DFT results

When an In atom (bonded to 7 O; 3.67 Å from the defect) at an O vacancy holding one H (charge -1; as H on metal; the missing O was bonded to 1 In, 1 Ga and 1 Zn; nearest metals Zn at 1.6 Å, In at 2.0 Å, Ga at 2.5 Å, Zn at 3.1 Å and Zn at 3.5 Å) in InGaZnO4 (amorphous, quench rate = 270 K/ps) is calculated with HSE06 on r²SCAN geometries (remark: such values missed their lab check, which had only other elements; a learned potential made the glass; it may ionize in a larger cell; metals trap two of the electrons, and in HSE06 such forms are almost never as stable as charge +1; includes a lasting rearrangement of the glass; the sign means little, as η is near 1), the quadrupole coupling constant C_Q of ¹¹⁵In is 111 MHz.